DFT results

| Compound | Case | Method | Remark | Result |
|---|---|---|---|---|
| 2H-aluminum nitride | N–Ga defect pair (N_i–Ga_Al), charge state -3 | r2SCAN meta-GGA | such values missed their lab check, which had only other elements | initial-state Al 2p binding-energy shift from the perfect crystal (mean over 2 atoms 2.1 Å from the defect's centre, the lower in value of 2 sorts there) -1.84 eV; initial-state Al 2p binding-energy shift from the perfect crystal (mean over 2 atoms 2.1 Å from the defect's centre, the higher in value of 2 sorts there) -1.46 eV; initial-state Al 2p binding-energy shift from the perfect crystal (one atom 3.1 Å from the defect's centre) -1.77 eV; initial-state Al 2p binding-energy shift from the perfect crystal (one atom 4.4 Å from the defect's centre) -0.95 eV |
| α-alumina | vacancy–La defect pair (V_Al–La_Al), charge state -3 | r2SCAN meta-GGA | such values missed their lab check, which had only other elements | initial-state Al 2p binding-energy shift from the perfect crystal (one atom 1.0 Å from the defect's centre) -1.16 eV; initial-state Al 2p binding-energy shift from the perfect crystal (one atom 5.1 Å from the defect's centre) -1.58 eV |